Calculated properties

Task: estimate the PBEsol on rescaled r2SCAN geometries result for a free-standing 1.36 nm diameter [110] nanowire of Al3Zr [I4/mmm] (D023 structure, 48 atoms per repeat, as Al36Zr12) (remark: functionals differ widely on its moments; its moments gain little, and may vanish with more k-points).
Answer: maximum atomic magnetic moment 0.00 μB

Task: estimate the LAK on r2SCAN geometries result for a Ga atom (bonded to 4 O; 3.94 Å from the defect) at interstitial H (charge +1; as a hydroxyl; nearest metals Ga at 2.3 Å, In at 2.6 Å, Ga at 2.7 Å, In at 2.9 Å and In at 2.9 Å) in amorphous In-Ga-O with In:Ga = 1:5 (remark: such values missed their lab check; a learned potential made the glass; the sign means little, as η is near 1).
Answer: gallium-71 quadrupolar coupling C_Q -16.3 MHz

Task: estimate the harmonic transition-state theory on rev-vdW-DF2 result for the reaction Rh(acac)(cod)* → Rh(cod)* + acac* on Rh(211) precovered with 7.9 O per nm² (1.78 nm² cell, acac: acetylacetonate, cod: 1,5-cyclooctadiene) (remark: this method missed its lab check on clean surfaces' barriers; the surface itself rearranges; only an estimate, as no saddle converged; may be too fast, as any rise to the separated fragments isn't counted).
Answer: log10 k_f(200 °C) in s⁻¹ 8.9, log10 k_f(300 °C) in s⁻¹ 9.9 and log10 k_f(400 °C) in s⁻¹ 10.5

Task: estimate the HSE06 result for an O atom (bonded to 2 Si at 1.61 to 1.65 Å with an angle of 138°; 4.7 Å from the defect's centre; 1.0 Å into the amorphous SiO2 from the Si0.75Ge0.25/SiO2 interface at the channel's upper face) at an O vacancy with added 2 F (charge 0; 0.2 Å into the Si0.75Ge0.25 from the Si0.75Ge0.25/SiO2 interface at the channel's upper face) in a stack of HfO2/SiO2 on strained Si0.75Ge0.25(001) with the in-plane lattice constant of Si (remark: one small model of the interface; the alloy is an ordered stand-in).
Answer: IAO atomic charge of oxygen in the electronic ground state -0.91 e

Q: What does HSE06-D3(BJ)//r2SCAN+rVV10 with a CCSD(T) cluster correction give for the reaction N2H4 → NHNH2* + H* (dissociative adsorption) on fully dehydroxylated α-quartz SiO2(0001) surface terminated by siloxane bridges (cell area 1.44 nm²) (remark: not checked against measurements)?
A: The reactant adsorption energy (negative if bound) is -0.33 eV.

Task: estimate the r2SCAN result for the point defect Br_i in fluorite CaF2 (most stable configuration on the diffusion path) (remark: not checked against measurements).
Answer: relaxation volume of the defect with charge +1, electron chemical potential at the VBM 33.7 Å^3 and relaxation volume in charge state +1 with the Fermi level at the conduction band minimum 44.5 Å^3

Task: estimate the LAK on r2SCAN geometries result for an O atom (bonded to 2 In and 1 Ga; 3.27 Å from the defect) at an O vacancy (charge 0; the missing O was bonded to 1 In and 2 Ga; nearest metals Ga at 1.2 Å, In at 2.2 Å, Ga at 2.6 Å, Ga at 2.8 Å and Ga at 3.5 Å) in amorphous In-Ga-O with In:Ga = 1:2 (remark: such values missed their lab check; a learned potential made the glass; the sign means little, as η is near 1).
Answer: C_Q(¹⁷O) -3.90 MHz

Task: estimate the HSE06 at r2SCAN's lattice result for the point defect O_i in cubic InP [F-43m, no. 216] (0 charge state, slightly distorted from Cs to C1 symmetry) (remark: the defect has a further local mode, which wasn't calculated).
Answer: defect bond length d_O-P from a single-k-point calculation in the 64-site supercell 1.577 Å

Task: estimate the DD-r2SCAN result for the point defect K_Ga in monoclinic Ga2O3 (gallium site having 6 oxygen neighbours, mean distance 2.00 Å, excess of spin-up over spin-down worth 1 μB at charge +1 and 0 μB at charge 0) (remark: the same atoms are lower as another defect; such values missed their lab check).
Answer: vertical emission energy for radiative electron capture at charge state +1 2.31 eV and vertical optical ionization energy, electron to the conduction band, initial charge state 0 4.94 eV

Q: What does binary-encounter-Bethe (BEB) theory on G0W0 levels//ωB97X-D3(BJ) give for gaseous TaCl5(SMe2) (name: pentachloro(dimethyl sulfide)tantalum) (remark: not checked against measurements)?
A: The σ_max (total electron-impact ionization) is 32.0 Å² and the position of the maximum in the electron ionisation cross-section is 68 eV.

Q: What does HSE06 ΔSCF on r2SCAN+rVV10 geometries give for an N atom (bonded to 2 C and Si, and to Si of the surface; N-C 1.51 to 1.52 Å, N-Si 1.93 Å, N-surface Si 1.86 Å) of intact adsorbed SiH2(NEt2)2 on bare β-Si3N4(0001) (coverage 0.67 per nm²) (remark: its lab check passed, but had no case like this; the surface is metastable, as it has a lower form; partly dissociated, with a bond stretched by over 18%; at best metastable, as a reacted form is lower)?
A: The N 1s BE (vs. E_vac of the adsorbate-free surface, one-point calibration to experiment) is 405.24 eV and the XPS chemical shift of N 1s from the substrate component is 2.58 eV.

Q: What does r2SCAN on r2SCAN+rVV10 geometries give for an F atom (in F3S; bonded to S; F-S 1.56 Å; one of 2 alike) of reacted SF4 (split into F3S (on O) and F (on Al)) on clean α-Al2O3(0001) surface (adsorbate coverage of 0.73 per nm²) (remark: other products may be lower; less sure, as electrons probably drifted into a level that the hole pulls down)?
A: The final-state partial charge on F from Bader analysis, including the charge of the core hole is 0.03 e and the increase in the adsorbate's Bader electron population with the core hole (an overestimate of the charge transfer) is 0.27.

Q: What does HISS give for a V_C-Si_C pair in 4H-SiC (hk configuration on C sites, total magnetic moment 0 μ_B for q = 0 and 1 μ_B for q = -1) (remark: such barriers missed their lab check, and real ones can be far lower)?
A: The classical thermal barrier for electron capture from the 1D configuration-coordinate model, starting charge state 0 is 0.00 eV and the electron capture barrier from Marcus theory (initial charge state 0) is 0.00 eV.

Q: What does HSE06 give for the point defect Ni_B in BN [F-43m, no. 216] (charge 0, spin 3/2, about Td symmetry, nucleus: B with 4 N at 1.53 to 1.58 Å, 2.6 Å from the atom with the most spin, mean of 12 alike)?
A: The spin density integrated over the atom's Voronoi cell is 0.003 electrons, the spin-up minus spin-down s occupation in the atom's PAW sphere is -0.001 electrons and the site-projected net spin of p character (PAW sphere) is -0.003 electrons.

Task: estimate the r2SCAN+rVV10 result for the reaction O-H* + Zr(MeCp)2Me(OMe) → O-Zr(MeCp)2Me* + MeOH (first ligand exchange) on hydroxylated m-ZrO2(-111) with 4.5 bridging OH per nm² (cell area 1.33 nm²) (remark: not checked against measurements; includes a rearrangement of the surface).
Answer: reactant adsorption energy (negative if bound) -1.80 eV

Task: estimate the optB88-vdW//rev-vdW-DF2 result for Co(CO)3(NO) adsorbed on (100)-oriented, Co/Si-terminated CoSi after prior adsorption of 12.8 H atoms per nm² (supercell area of 1.17 nm²) (remark: the same calculation in rev-vdW-DF2 missed its lab check on clean surfaces; the layer rearranges into a higher form than its reference, and a lower one may exist; an adsorbed state may be short-lived; it may split as it lands; a pose with a barely broken bond is lower).
Answer: adsorption energy penalty vs. the clean surface (positive = weaker binding) 1.28 eV

Q: What does r2SCAN+rVV10 on rescaled r2SCAN geometries give for H migration by the interstitial mechanism in Nb4N3 [I4/mmm] (remark: not checked against measurements; a lower path may have been missed)?
A: The diffusion barrier in the (001) plane without zero-point correction is 3.36 eV and the diffusion barrier in the (001) plane with r2SCAN zero-point correction is 3.48 eV.

Q: What does r2SCAN-D4/SMD//B3LYP-D4 give for HF2⁻-induced splitting of Y(OH)2(H2O)-OY(OH)2(H2O) (Y2O3 model cluster) at its Y–O bond under aqueous conditions (3 extra explicit H2O, [etchant] = 1 M, incoming ligand coordinates to the metal first) (remark: this method missed its lab check; includes the metal's uptake of water; the metal may hold too few waters; forms with a further bridge, which can be much lower, were left out)?
A: The Gibbs free energy of the reactant complex relative to the separated reactants at 25 °C is -83.1 kJ/mol, the free energy of the Y–F bond-forming transition state TS1 relative to the isolated reactants at 25 °C is -68.7 kJ/mol, the ΔG(separated reactants → transition state 2) for forming the Y–F bond at 25 °C is -96.9 kJ/mol and the Gibbs energy ΔG of the Y–O bond-breaking transition state TS3 at 25 °C referenced to infinitely separated reactants is -106.3 kJ/mol.

Task: estimate the LAK on r2SCAN geometries result for an O atom (bonded to 3 In; 3.22 Å from the defect) at an O vacancy holding two H (charge +2; as one H on metal and a hydroxyl; the missing O was bonded to 3 In and 1 Zn; nearest metals Zn at 1.8 Å, In at 2.2 Å, In at 2.3 Å, In at 2.8 Å and In at 3.0 Å) in amorphous In-Zn oxide (In:Zn = 1:1) (remark: such values missed their lab check; a learned potential made the glass).
Answer: C_Q(¹⁷O) 3.97 MHz

Q: What does r2SCAN ΔSCF give for Sc on Hf's site in HfSiO4 [I41/amd] (charge -1, atom: Si with 4 O at 1.61 to 1.63 Å, 3.0 Å from the defect) (remark: such values missed their lab check; the frozen core may make Si's shifts 10 to 20% too large)?
A: The Si 2p core-level shift relative to the perfect crystal is -0.49 eV, the Si 2p initial-state CLS vs. defect-free bulk is -0.49 eV and the core-hole screening component of the silicon 2p XPS chemical shift vs. the defect-free crystal is 0.00 eV.

Q: What does r2SCAN give for an In atom (with a share of the trapped electrons; neighbours O at 2.03, 2.10, 2.26 and 2.52 Å; nearest metal In at 2.85 Å; 1.89 Å from the defect) at an O vacancy (charge 0; the missing O was bonded to 4 In; nearest metals In at 1.8 Å, In at 1.9 Å, In at 2.3 Å, In at 2.8 Å and Zn at 3.8 Å) in a-In–Ga–Zn–O with cation ratio In:Ga:Zn = 3:1:1 (remark: such values missed their lab check, which had only other elements; a learned potential made the glass; the structure isn't a minimum in HSE06; includes a lasting rearrangement of the glass; the sign means little, as η is near 1)?
A: The C_Q (e²qQ/h) of ¹¹⁵In is 259 MHz and the quadrupolar asymmetry is 1.

Task: estimate the transition-state theory with Eckart tunneling on PW6B95-D3(BJ)//ωB97X-D3(BJ) result for the gas-phase oxidative addition Ir(Me-amd)(CO) + H2 → IrH2(Me-amd)(CO) (Me-amd: N,N'-dimethylacetamidinate) (remark: the same calculation in ωB97M-V missed its lab check on rates; in ωB97M-V at 300 °C it's limited by collisions, so only an upper bound; a lower saddle may exist; overstated, as the saddle lies below the reactants; may be far slower at low pressure).
Answer: log10 k at 100 °C (high-pressure limit, k in cm³ molecule⁻¹ s⁻¹) -8.8, log10 k at 200 °C (high-pressure limit, k in cm³ molecule⁻¹ s⁻¹) -8.8, log10 k at 300 °C (high-pressure limit, k in cm³ molecule⁻¹ s⁻¹) -8.7 and log10 k at 400 °C (high-pressure limit, k in cm³ molecule⁻¹ s⁻¹) -8.7

Q: What does r2SCAN give for a freestanding 3.02 nm (0001) film of MoP [P-6m2, no. 187] (thickness 19 atomic layers, two Mo-terminated surfaces, plus an ordered top-side H adlayer, areal density 5.5 at./nm²) (remark: not checked against measurements)?
A: The adsorption energy per H atom relative to ½ H2 (negative = bound, no ZPE) is -0.86 eV.

Q: What does binary-encounter-Bethe (BEB) theory on G0W0 levels//ωB97X-D3(BJ) give for gaseous MeOCH2CH2OMe (name: 1,2-dimethoxyethane) (remark: not checked against measurements)?
A: The total ionisation cross section σ_ion for 100 eV electrons is 14.8 Å², the total ionisation cross section σ_ion for 200 eV electrons is 12.1 Å², the total ionisation cross section σ_ion for 500 eV electrons is 7.25 Å² and the total ionisation cross section σ_ion for 1000 eV electrons is 4.43 Å².